DFT-r2SCAN run on calcium palladium silicide (CaPdSi) in P2₁/c, no. 14, In_Pd, 1 in 8 finished: D(E) averaged from about 0.4 eV below to about 0.4 eV above E_F = 0.346 states/eV per atom
vdW-DF-C09 run on calcium nickel oxide (CaNi₂O₅) in Pmmn, no. 59 finished: D(E) averaged from about 0.4 eV below to about 0.4 eV above E_F = 0.536 states/eV per atom, spin polarisation of the electronic states near the Fermi level = -16.16 %, largest local magnetic moment (spin contribution) = 0.536 μ_B
PET-OMat-S (machine-learned potential) run on intermetallic Sc₄Ir₃Ni in I4/mmm, no. 139, Co_Ir (site 1 of 2), 1 in 12 finished: ΔE_sub = 1.41 eV
BEEF-vdW run on calcium copper nickel arsenide (Ca₃Cu₂Ni₂As₄) in P-3m1, no. 164, La_Ca (next to 6 As and 6 Cu), 1 in 9 finished: D(E) averaged from about 0.4 eV below to about 0.4 eV above E_F = 0.392 states/eV per atom
DFT-PBEsol run on Fe6AlSi5 in Immm, (001) surface, 11.7 Å film finished: D(E) averaged from about 0.2 eV below to about 0.2 eV above E_F = 0.743 states/eV per atom
HSE12+SOC run on silver gold sulfide (Ag₃AuS₂) in Ibam, no. 72, (0 1 0) face, 19.0 Å film finished: computed energy gap = 2.12 eV
DFT-r2SCAN run on Zr2ZnSi in Amm2, (010) surface, 3.8 Å film finished: work function = 3.75 eV
DFT-PBEsol run on lithium copper silver oxide (Li₂CuAgO₄) in Pmm2, no. 25 (remark: doubtful: the cell and its end members may not have kept one structure) finished: ΔH_mix relative to Cu₃AgO₄ (Pmmm) and Li₃AgO₄ (Pmmm) = -47.65 meV per atom
WC run on platinum silicide (Pt₂Si) in I4/mmm, no. 139, Mg_Si, 1 in 8 (remark: doubtful) finished: D(E) averaged from about 0.4 eV below to about 0.4 eV above E_F = 0.323 states/eV per atom
DFT-PBEsol run on PtCo2NiIrAl5 in Cm finished: mean separation ⟨d⟩ between nickel and its 8 closest neighbors = 2.493 angstrom, mean separation ⟨d⟩ between iridium and its 8 closest neighbors = 2.553 angstrom
MACE-MPA-0 (machine-learned potential) run on AgIn₂PSe₂ in I-4m2, no. 119 finished: lowest ω_opt(Γ) (< 0 if imaginary) = 32.22 1/cm
r²SCAN+SOC run on zirconium niobium tungsten nitride (ZrNb₂WN₄) in P3m1, no. 156 finished: D(E) averaged from about 0.4 eV below to about 0.4 eV above E_F = 0.302 states/eV per atom
DFT-PBEsol run on AgCa₂O₆Te in P1, no. 1, F_O (site 4 of 6), 1 in 18 finished: ΔE_sub = -1.76 eV
PET-OMAD-S (machine-learned potential) run on intermetallic La₅Al₂Sn in I4/mcm, no. 140, v_La[0] (14-fold site), 32-atom cell, from the pure elements finished: formation enthalpy = 1.67 eV
DFT-r2SCAN run on VW8Mo4 in R-3m, (0001) surface, 11.7 Å film finished: surface formation energy = 3.49 J m-2
DFT-HSE06 run on Ti3Ta2Ge3 in P63/mcm, neutral Ti-on-Ge antisite, 32-atom cell, from the pure elements (remark: doubtful: it includes the strain energy of another functional's geometry) finished: formation enthalpy = 2.25 eV
optB88-vdW run on HfTi3C2N2 in P4/mmm, neutral Hf-on-Ti antisite (next to 4 C and 2 N), 32-atom cell finished: D(E) averaged from about 0.4 eV below to about 0.4 eV above E_F = 0.308 states/eV per atom
PET-MAD-S 1.6 (machine-learned potential) run on Zn5SeTe4 in I-4m2 finished: bulk modulus B_0 = 49 GPa
DFT-HSE06 run on Ir8Pt in I4/mmm, (100) surface, 16.3 Å film (remark: doubtful: it includes the strain energy of another functional's geometry) finished: surface formation energy = 3.32 J m-2
r²SCAN+rVV10 run on GeIKO₆ in P312, no. 149 (remark: doubtful) finished: hole effective mass m_h* harmonically averaged over directions = 4.763 m_e
MACE-MPA-0 (machine-learned potential) run on intermetallic FeAg₆Cu₂ in Fmmm, no. 69 finished: Voigt–Reuss–Hill shear modulus = 32.11 GPa, VRH Young's modulus = 86.60 GPa, highest Γ-point phonon frequency of the simulation cell = 187.9 1/cm, Poisson's ratio ν_H in the Hill approximation = 0.349, longitudinal wave velocity of the polycrystalline aggregate = 3.818 km s⁻¹, aggregate shear-wave velocity V_S = 1.840 km s⁻¹
DFT-PBEsol run on barium strontium manganese fluoride (BaSrMn₂F₁₂) in R-3m, no. 166 finished: Voigt–Reuss–Hill shear modulus = 25.69 GPa, VRH Young's modulus = 67.51 GPa, elastic constant C11 = 89.29 GPa, elastic constant C12 = 46.23 GPa, elastic constant C13 = 35.84 GPa, elastic constant C33 = 134.4 GPa
r²SCAN+D3(BJ) run on Br₄H₄O₃SZr₄ in R3m, no. 160 finished: computed energy gap = 3.18 eV
DFT-PBEsol run on iron oxide (Fe₃O₄) in Amm2, no. 38, Be_Fe (site 1 of 2), 1 in 18 (remark: doubtful: it relaxed to a cell whose proportions differ from the given one's by over 8%) finished: D(E) averaged from about 0.4 eV below to about 0.4 eV above E_F = 0.532 states/eV per atom, spin polarisation of the electronic states near the Fermi level = 0.91 %, total spin magnetic moment of the cell = 4.075 μ_B, largest local magnetic moment (spin contribution) = 3.552 μ_B
DFT-PBEsol run on InNTi₂ MAX phase, (10-10) face, 10.6 Å film finished: work function = 3.64 eV
DFT (LDA) run on CaGe₂PtSi in I4mm, no. 107 finished: D(E) averaged from about 0.4 eV below to about 0.4 eV above E_F = 0.317 states/eV per atom
rVV10 run on LiScI4 in C2/m finished: ΔE_f = -1.58 eV/atom
rVV10 run on F₂O₆P₂Ti in P-3m1, no. 164, isolated sheet, 1 layer finished: hole effective mass m_h* harmonically averaged over directions = 1.341 m_e
HSE06+D3(BJ) run on BaO₅Se₂ in C2/c, no. 15, v_O[0] (site 1 of 3), 32-atom cell, from the pure elements (remark: doubtful: it includes the strain energy of another functional's geometry) finished: formation enthalpy = 2.28 eV
r²SCAN+SOC run on Sc3MoN4 in P2/c, neutral Sc vacancy (site 2 of 3), 32-atom cell finished: D(E) averaged from about 0.4 eV below to about 0.4 eV above E_F = 0.207 states/eV per atom
PBEsol+DMFT run on CaMn2Bi2 in P-3m1 finished: largest lasting magnetic moment of any d shell in the paramagnetic regime = 4.757 μ_B, maximum instantaneous local moment of a d shell = 4.783 μ_B
mBJ run on barium aluminum tin hydride (BaAlSnH) in P3m1, no. 156, v_Ba[0], 36-atom cell finished: largest local magnetic moment (spin contribution) = 0.000 μ_B